Simulation summary

1. IrMgF6 (R-3): r2SCAN bulk elastic modulus 32 GPa
2. zincblende CdSe: strained cells' stresses (r2SCAN+rVV10) input longitudinal modulus for the AMSET calculation 73 GPa
3. FeSrSbO6 (P312), (10-12) slab: r2SCAN (remark: may be polar) surface energy σ 1.08 J m-2
4. Sn7Mn4Tm4 (I4/mmm): r2SCAN (remark: 4f moments left out) maximum local magnetic moment 3.75 Bohr magnetons, saturation magnetic polarisation Js 0.00 T, unsigned degree of spin polarisation at EF 0.00 %, magnetic energy difference ΔE = E_other − EFM (lowest-energy other order) -39 meV per magnetic atom
5. Zr3Al (Pm-3m): r2SCAN G 59 GPa, Young's modulus (Y) 149 GPa; vs expt.: Young's modulus 135 GPa (L1_2)
6. AgZn2InS4 (I-4): DD-r2SCANH with spin-orbit coupling computed bandgap energy 2.50 eV; vs expt.: Ag0.5In0.5ZnS2 (alloy): optical gap 1.95 eV (solid solution of ZnS and AgInS2)
7. TaNdCa2O6 (P21), temperature: 300: Boltzmann equation in r2SCAN r²SCAN-calculated mean κph at 300 K 2.05 W m-1 K-1, lowest principal lattice thermal conductivity at 300 K from the phonon Boltzmann equation with r2SCAN force constants 1.97 W m-1 K-1, κph anisotropy ratio (max/min, 300 K, r2SCAN-BTE) 1.10, r2SCAN BTE mode-averaged phonon linewidth normalized by frequency at 300 K 3.96 %, relative coherence contribution to the lattice thermal conductivity at 300 K (BTE, r2SCAN) 27.09 %
8. X2-Sc2SiO5 (C2/c): PBE0 (remark: without LO-TO splitting) highest Γ-point phonon frequency 1025 1/cm
9. Al2Sr3P4 (C2/c): r2SCAN G 33 GPa, Young's modulus (Y) 83 GPa
10. Pd2Ge (I4/mmm): r2SCAN density ρ 9.61 g/cm^3, ΔE vs. competing phases 79 meV atom⁻¹, cohesive energy per atom 4.47 eV atom⁻¹, electronic DOS g(EF) 0.29 per eV per atom; vs expt.: Pd2Ge (Fe2P type, P-62m): density 10.69 g/cm³ (X-ray density)
11. P2S3 (P21/c): HSE06+D3 magnetization M 0.00 μB per atom
12. PdGe2 (Pnnm): r2SCAN+rVV10 E_f -0.19 eV atom⁻¹
13. Ga3Mn (P42/mnm): r2SCAN E_f -0.09 eV atom⁻¹
14. ScAsO4 (I41/a): r2SCAN, of the electrons alone, at long wavelengths birefringence 0.068, refractive index (RI) 2.059
15. HgMgO2 (R-3m): HSE06 E_f -1.34 eV atom⁻¹
16. BiNaO2 (C2/c): HSE06 magnetization M 0.00 μB per atom